DFT results

1. Gd2SnI2 (P-3m1): HSE calculated 1L band gap 0.33 eV
2. YTi₂O₅ (Pmmn): r²SCAN+U volume per atom 12.7 Å^3/atom
3. stannite-type Cu₂FeGeSe₄, (101)-oriented surface, outermost layer a half layer of Ge, subsurface Se, from the bulk band edges: HSE E_vac − E_CBM 4.61 eV
4. ordered Hg₀.₁₂₅Cd₀.₈₇₅Te (F4̄3m), tellurium antisite on the mercury site, in the growth environment that most promotes this defect: r²SCAN+rVV10 with HSE06 band edges (remark: further charges may be stable) formation energy E_f of the defect with charge +2 for a Fermi level at the top of the valence band 0.87 eV, formation energy E_f of the defect with charge +1 for a Fermi level at the top of the valence band 1.04 eV, formation energy E_f of the defect with charge 0 for a Fermi level at the top of the valence band 1.44 eV
5. La₂Sn₁.₅Zr₀.₅O₇ (Fd3̄m), chemically disordered alloy: r²SCAN average Sn–O bond length 2.08 angstrom, average Zr–O bond length 2.11 angstrom
6. Y3Mg3Ir2Ag (P-62m), (10-10) surface, ending in half a plane of YMgAg over Mg: r²SCAN surface energy σ 1.14 J/m2
7. ScInS2 (R-3m), S vacancy: r²SCAN with HSE06 band edges E(+2/0) - E_VBM 0.59 eV, E_CBM - E(+2/0) 0.24 eV
8. MoNiP (P-62m), (10-10) surface, ending in Mo over P: r²SCAN surface energy σ 2.21 J/m2
9. BaTaF7 (Pa-3), Ti on Ta's site: HSE E(0/−1) - E_VBM 2.25 eV, E_CBM - E(0/−1) 5.82 eV, E(−1/−2) - E_VBM 7.03 eV, E_CBM - E(−1/−2) 1.03 eV
10. ZrMn6Sn6 (P6/mmm), (0001) surface, ending in Sn over 3 Mn: r²SCAN work function Φ 4.60 eV
11. LaScGe (I4/mmm), (101) surface, ending in Ge over Sc: r²SCAN work function Φ 4.16 eV
12. RbYS₂ (R3̄m), chromium replacing yttrium, in the growth environment that most promotes this defect: r²SCAN+rVV10 with HSE06 band edges (remark: further charges may be stable) formation energy E_f of the defect with charge +4 for a Fermi level at the top of the valence band 1.29 eV, formation energy E_f of the defect with charge +3 for a Fermi level at the top of the valence band 0.58 eV, formation energy E_f of the defect with charge +2 for a Fermi level at the top of the valence band 0.37 eV, formation energy E_f of the defect with charge 0 for a Fermi level at the top of the valence band 0.77 eV, formation energy E_f of the defect with charge -1 for a Fermi level at the top of the valence band 3.37 eV, formation energy E_f of the defect with charge -2 for a Fermi level at the top of the valence band 6.95 eV
13. ordered Sb₂Se₀.₇₅S₂.₂₅ (P1̄), (001)-oriented surface, outermost layer Se, subsurface S, 2 Sb, 2 S and Se, from the bulk band edges: r²SCAN+rVV10 valence band maximum below the vacuum level 5.50 eV
14. YScO₂Se (P2₁/m), magnesium replacing yttrium: DD-RSH-CAM (remark: further charges may be stable) E(0/−1) - E_VBM 0.59 eV, E_CBM - E(0/−1) 3.24 eV
15. palladium(II) selenide (P4₂/m), (001)-oriented surface, outermost layer a half layer of Pd, subsurface 2 Se: r²SCAN isotropic part of the surface stress tensor (positive for tension) 0.0 N/m
16. YNi₂Si (Pnma), dilute Sb dopant: r²SCAN (remark: it replaces Si) dissolution energy at saturation 1.40 eV, volume change ΔV 10.9 Å³ per solute atom
17. BaZnSnS4 (Fdd2), Ni on Sn's site, site 16b at 0.07 0.38 0.29, in the growth that favours it most: r²SCAN+rVV10 with HSE06 band edges (remark: further charges may be stable) energy of defect formation with the Fermi level at the gap centre 1.60 eV
18. BaTi₂As₂O (P4/mmm), (001)-oriented surface, outermost layer a half layer of Ba, subsurface As: r²SCAN surface energy σ 0.62 J/m2
19. NbPd6Au (P4/mmm), (101) surface, ending in half a plane of PdAu over 2 Pd: r²SCAN surface energy σ 1.93 J/m2
20. stannite Cu₂HgSnS₄, mercury antisite on the copper site: r²SCAN with HSE06 band edges E(+1/0) - E_VBM 0.69 eV, E_CBM - E(+1/0) 0.00 eV
21. α-platinum(IV) oxide (P6₃mc), nitrogen replacing oxygen, 2b position, fractional coordinates 1/3, 2/3, 0.39, at the chemical potentials of the compound's decomposition products: r²SCAN+rVV10 with HSE06 band edges formation energy E_f of the defect with charge +1 for a Fermi level at the top of the valence band 2.43 eV, formation energy E_f of the defect with charge 0 for a Fermi level at the top of the valence band 3.04 eV, formation energy E_f of the defect with charge -1 for a Fermi level at the top of the valence band 4.94 eV
22. c-boron nitride, carbon–silicon defect pair (C(B)–Si(B)): r²SCAN metastable E(+2/+1) - E_VBM 3.38 eV, metastable E(+1/0) - E_VBM 2.93 eV
23. BaBiSe₂F (P4/nmm), vacancy on the selenium sublattice, Wyck. 2c, x/a = 0.25, y/b = 0.25, z/c = 0.8: HSE (remark: further charges may be stable; By its imaginary polar vibration the perfect crystal would distort at 0 K, and these numbers are for the undistorted form) E(+2/+1) - E_VBM 1.05 eV, E_CBM - E(+2/+1) 0.00 eV, E(+1/0) - E_VBM 1.05 eV, E_CBM - E(+1/0) 0.00 eV
24. Mg(SH)Cl (P6₃mc): r²SCAN+rVV10 exfoliation energy (E_exf) 19.3 meV Å⁻², exfoliation energy 61 meV atom⁻¹, electrostatic potential step across the monolayer 2.33 eV, overall nucleus-to-nucleus thickness of the 2D sheet 3.94 angstrom, strain ε of the layer when freed from the bulk -0.2 %